Calculated properties

Zn on Hf's site near the interface of amorphous HfO2 on amorphous InGa3Zn2O8, 1.0 Å into the amorphous HfO2 from interface 1, at a site bonded to 5 O, Fermi level at the VBM of amorphous InGa3Zn2O8, against hcp Zn and hcp Hf by HISS (remark: one site in one model; a hybrid's energy for a metal is a doubtful reference; not checked against measurements) => formation energy for a defect charge of +1 6.80 eV, formation energy for a defect charge of 0 8.86 eV, formation energy for a defect charge of -1 12.08 eV
Ag segregated to the coincidence interface between Mo(110) and TiN(001), solute coverage 1 atom per 0.84 nm², 12:10 coincidence cell, 26.2° rotation, TiN strained -1.9% and -4.1% by DFT-r2SCAN (remark: this method missed its lab check; an idealized interface, with no sites tried inside the TiN; the fracture surfaces are metastable) => Rice-Wang change in work of separation per solute atom, solute on the TiN fracture surface (negative if embrittling) 0.67 eV, solute-induced change in the work of separation per unit area, with the solute left on the TiN fracture surface 0.13 J m-2
In-Ga-Zn oxide (amorphous, 2:1:2 metal atomic ratio), Ga atom (bonded to 4 O at 1.83 to 1.90 Å), pristine structure from quench run 6 by LAK on r2SCAN geometries (remark: such values missed their lab check; a learned potential made the glass) => ⁷¹Ga NMR quadrupolar coupling parameter C_Q 17.9 MHz
am-InGaZnO₄, Ga atom (bonded to 4 O; 2.80 Å from the defect) at an O vacancy holding one H (charge -1; as H on metal; the missing O was bonded to 1 In, 2 Ga and 1 Zn; nearest metals Ga at 1.5 Å, Zn at 1.7 Å, In at 2.4 Å, Ga at 2.5 Å and Ga at 2.9 Å) by HSE06 on r2SCAN geometries (remark: such values missed their lab check; a learned potential made the glass; it may ionize in a larger cell; metals trap two of the electrons, and in HSE06 such forms are almost never as stable as charge +1) => ⁷¹Ga NMR quadrupolar coupling parameter C_Q -13.8 MHz
reaction Si3H8* → SiH3SiH2* + SiH3* on Ni-terminated δ-Ni2Si(100) (axes b < a < c) precovered with 2.9 CH2CHCH2 per nm², periodic surface cell of 1.05 square nanometres by harmonic transition-state theory on optB88-vdW//rev-vdW-DF2 (remark: the same calculation in rev-vdW-DF2 missed its lab check on clean surfaces' barriers; the layer rearranges into a higher form than its reference, and a lower one may exist) => log10 of the reactive uptake coefficient at 300 °C, excluding site blocking by the layer 0.0
a-SiO₂ capped with 2.1 trimethylsiloxy and 2.1 OH groups per nm², surface Si atom (bonded to O and 2 C, and to C of the adsorbate; 1.1 Å below the adsorbate-free surface's top heavy atom) beside reacted 3-hexyne (turned into C7H13 (with CH3 from the slab, on Si)), surface coverage 0.69 nm⁻² by HSE06 ΔSCF on r2SCAN+rVV10 geometries (remark: its lab check passed, but had no case like this; one small patch, and a learned potential made the glass; the surface is metastable, as it has a lower form; other products may be lower) => Si 2p3/2 BE (vs. E_vac of the adsorbate-free surface, one-point calibration to experiment) 105.59 eV, silicon 2p3/2 core-electron binding energy shift (ΔCEBE) from the same level in the substrate -2.83 eV
the gas-phase dissociative electron attachment e⁻ + ScCl3(AsH3) → ScCl2(AsH3)⁻ (as loosely held pieces) + Cl by B2GP-PLYP-D3(BJ)//ωB97X-D3(BJ) (remark: not checked against measurements) => thermodynamic threshold energy at 0 K 4.50 eV
4H-carborundum, vanadium atom occupying a silicon lattice site neighboring a scandium atom occupying a silicon lattice site, 4H polytype, charge +1, spin 1/2, on the quasi-cubic site of Si and the quasi-cubic site of Si, about C1 symmetry, nucleus: C with 4 Si at 1.88 to 1.90 Å, 2.81 Å from the atom with the most spin, the lower in isotropic coupling's size of 2 such by DFT-HSE06 => smallest-magnitude principal value of the ¹³C hyperfine tensor 7.18 MHz, middle principal component of the carbon-13 HFC tensor (ordered by magnitude) 7.35 MHz, ¹³C hyperfine principal value Azz (largest in magnitude) 29.8 MHz, part of the ¹³C hyperfine constant a_iso due to core-electron spin polarization -8.05 MHz
hafnium zirconate in Pc, oxygen vacancy neighboring a gallium atom occupying a hafnium lattice site, polar orthorhombic phase, Hf and Zr in alternate (001) planes, charge -3, on the O site with 2 Hf at 2.04 to 2.14 Å and 1 Zr at 2.17 Å, atom: O with 1 Ga at 2.05 Å and 2 Zr at 2.05 to 2.06 Å, 2.1 Å from the defect by r2SCAN ΔSCF (remark: such values missed their lab check) => oxygen 1s core-electron binding energy minus its value at the same site in the defect-free lattice -0.75 eV, O 1s core-level binding energy shift relative to the average over O sites in the perfect crystal -0.97 eV, initial-state term of ΔEB(O 1s) (defective minus perfect crystal, same site) -0.47 eV, screening contribution to the O 1s binding-energy shift with respect to the corresponding site in the pristine crystal -0.28 eV
Si₃H₈* → SiH₃SiH₂SiH₂* + H* step on a CoSi(100) slab with Co/Si termination and 1.3 iPr-amd per nm² already adsorbed, 1.56 nm² cell, iPr-amd: N,N'-diisopropylacetamidinate by rev-vdW-DF2 (remark: not checked against measurements; an adsorbate has partly split; an adsorbed state may be short-lived; it may split as it lands) => reaction energy relative to isolated adsorbed species, without coadsorbate interactions 0.04 eV
O vacancy plus added H and F near the interface between amorphous SiO₂ and the amorphous InGaZnO₄ beneath it, 1.2 Å deep in a-InGaZnO₄, measured from interface 2 by DFT-r2SCAN (remark: one site in one model; one charge is only metastable; the glass itself may hold the carrier; the same calculation in HSE06 missed its lab check) => thermodynamic charge-state transition energy (+2/+1) measured from the valence band top of amorphous InGaZnO₄ 2.27 eV, thermodynamic charge-state transition energy (+2/0) measured from the valence band top of amorphous InGaZnO₄ 1.85 eV
Ge(111) with every top Ge atom bearing a single H, etch step (*Ge)SiHCl2 + H(g) → *Ge• + SiH2Cl2(g) (H• breaking the last Si-Ge back bond, from the Si side), in-plane supercell area: 1.25 nm2 by RPBE//r2SCAN+rVV10 (remark: r2SCAN+rVV10 missed its lab check on barriers; any barrier to the etchant's arrival is left out; its electronic state is in doubt; semilocal DFT tends to lower or remove radicals' barriers; the saddle covers only a later part of the step; the saddle covers only part of the step) => backward barrier from the adsorbed product state 0.96 eV